DFT results

Q: What does PBEsol give for a neutral Y vacancy (site 2 of 2) in Y2Au2Sn (P42/mnm) (40-atom cell) (remark: doubtful: this method may have relaxed the cell to another structure than the given one)?
A: The near-Fermi-level density of states (DOS, window half-width ≈ 0.4 eV) is 0.508 states/eV per atom.

Q: What does PET-MAD-S 1.6 (machine-learned potential) give for the (100) surface of TiPt5 (Cmmm) (5.8 Å film)?
A: The specific surface energy is 2.40 J m-2.

Task: estimate the HISS result for the (111) surface of NbMo (Fd-3m) (11.1 Å film).
Answer: work function Φ 3.91 eV

Q: What does r2SCAN give for ZnHg2Cd2Se5 (I-4m2)?
A: The ΔHf is -0.56 eV per atom.

Q: What does r2SCAN give for an InCa2(010) slab (Pnma) (slab thickness = 8.0 Å)?
A: The near-Fermi-level density of states (DOS, window half-width ≈ 0.2 eV) is 0.883 states/eV per atom.

Q: What does PBEsol give for Al3Cu7Pd2 (Imm2)?
A: The near-Fermi-level density of states (DOS, window half-width ≈ 0.4 eV) is 0.332 states/eV per atom.

Task: estimate the MS1 result for Ga4InTe7 (Pmn21) (remark: doubtful: a missing or small moment may come from starting with too little spin, or none).
Answer: theoretical highest occupied to lowest unoccupied eigenvalue gap 0.000 eV

Task: estimate the HSE06 result for a neutral O vacancy (site 1 of 3) in Sr3Gd4O9 (R3) (32-atom cell, from the pure elements) (remark: doubtful: it includes the strain energy of another functional's geometry).
Answer: E_form 6.18 eV